{"formula": "rhombohedral Mg₂Cd₂Se₃Te", "sg": "R3m", "case": "neutral vacant Cd site (VCd) (next to 4 Se), vs. pure elements, 32 atoms/cell", "xc": "HSE06", "remark": "doubtful: it includes the strain energy of another functional's geometry", "ΔE_f [eV]": 4.15}
{"formula": "orthorhombic Au₂BrI", "sg": "Cmme", "case": "neutral I self-interstitial (Iᵢ), vs. pure elements, 32 atoms/cell", "xc": "rev-vdW-DF2", "remark": "doubtful: it includes the strain energy of another functional's geometry", "ΔE_f [eV]": 1.18}
{"formula": "tetragonal Sc₄Ni₅Zn", "sg": "P4/mmm", "case": "neutral interstitial C atom (Cᵢ), vs. pure elements, 40 atoms/cell", "xc": "r²SCAN", "remark": "doubtful", "ΔE_f [eV]": -0.45}
{"formula": "cubic Pt₇Ge", "sg": "Fm3̄m", "case": "neutral vacant Pt site (VPt) (next to 12 Pt), 32-site supercell, μ_Pt at the Pt-rich limit", "xc": "rev-vdW-DF2", "ΔE_f [eV]": 1.29}